Crystal & Case & Theory & Remark & Quadrupole coupling C_Q of ¹⁷O [MHz] & Field-gradient asymmetry η \\
\hline
amorphous InGaZnO4 & O atom (bonded to 3 In and 1 Zn; 3.35 Å from the defect) at interstitial H (charge -1; as H on metal; nearest metals Zn at 1.6 Å, Zn at 1.7 Å, Zn at 3.0 Å, Ga at 3.1 Å and Zn at 3.2 Å) & r2SCAN & such values missed their lab check; a learned potential made the glass; usually not the lowest form at this charge & 2.63 & 0.69 \\